Simulation summary

| compound | system | functional | remark | result |
|---|---|---|---|---|
| amorphous InZnO_x (In/Zn = 5/1) | O atom (neighbours Zn at 1.91 Å (which has 4 O), Zn at 1.94 Å (5 O), In at 2.07 Å (5 O), In at 2.34 Å (6 O)), defect-free, quenched sample 5, 1 eV broadening, energy scale calibrated to ZnO's measured peak | LAK with a full core hole on r2SCAN geometries | not checked against measurements; a learned potential made the glass | O K-edge XAS peak cross-section (1st of 2 peaks) 0.95 Mb; σ_peak (O K-edge, 2nd of 2 peaks) 0.41 Mb |
| amorphous InGaO_x (In/Ga = 1/1) | O atom (neighbours Ga at 1.93 Å (which has 6 O), In at 2.09 Å (5 O), In at 2.12 Å (6 O)), defect-free, quenched sample 5, 1 eV broadening, energy scale calibrated to ZnO's measured peak | r2SCAN with a full core hole | not checked against measurements; a learned potential made the glass | O K-edge XAS peak cross-section (1st of 2 peaks) 0.84 Mb; σ_peak (O K-edge, 2nd of 2 peaks) 0.73 Mb |
| amorphous GaZnO_x (Ga/Zn = 1/1) | O atom (of a hydroxyl; neighbours Zn at 1.91 Å (which has 4 O), Zn at 1.99 Å (4 O), Ga at 2.35 Å (5 O); H at 0.993 Å; 0.99 Å from the defect) at interstitial H (charge +1; as a hydroxyl; nearest metals Zn at 2.2 Å, Zn at 2.5 Å, Ga at 2.7 Å, Zn at 2.7 Å and Ga at 2.8 Å), 1 eV broadening, energy scale calibrated to ZnO's measured peak | r2SCAN with half a core hole | not checked against measurements; a learned potential made the glass; includes a lasting rearrangement of the glass | oxygen K-shell absorption cross-section σ at the spectrum's only peak 1.81 Mb |
| a-InGaZnO4 (low density, 4.75 g/cc) | O atom (of a hydroxyl; neighbours Ga at 1.87 Å (which has 4 O), Ga at 1.90 Å (4 O); H at 1.000 Å; 1.0 Å from the defect) at interstitial H (charge +1; as a hydroxyl; nearest metals Ga at 2.5 Å, Ga at 2.5 Å, Zn at 2.6 Å, In at 2.9 Å and In at 3.2 Å), 1 eV broadening, energy scale calibrated to ZnO's measured peak | r2SCAN with half a core hole | not checked against measurements; a learned potential made the glass; the structure isn't a minimum in HSE06 | O K-edge XAS peak cross-section (1st of 2 peaks) 1.48 Mb; σ_peak (O K-edge, 2nd of 2 peaks) 1.44 Mb |